| Compound | Case | Functional | Remark | Result |
|---|---|---|---|---|
| V_O+NH near the interface of amorphous ZrO2 on amorphous Al2O3 | in the amorphous Al2O3, 0.1 Å away from interface 1 | HSE06 | one site in one model; a metastable level; this method missed its lab check | Et − Ev (+2/+1), a-ZrO2 2.37 eV; Et − Ev (+1/0), a-ZrO2 0.95 eV |
| vacant O site near the boundary between non-crystalline ZrO2 and non-crystalline SiO2 | 3.0 Å deep in the a-ZrO2 layer measured from interface 2, bonded to 4 Zr | HSE06 | one site in one model; one charge is only metastable; the glass itself may hold the carrier; a lower structure may be missing; this method missed its lab check | Et − Ev (+2/+1), a-ZrO2 5.25 eV; Ec − E(+2/+1), amorphous ZrO2 -0.19 eV; Et − Ev (+2/+1), a-SiO2 5.76 eV; Ec − E(+2/+1), amorphous SiO2 1.71 eV |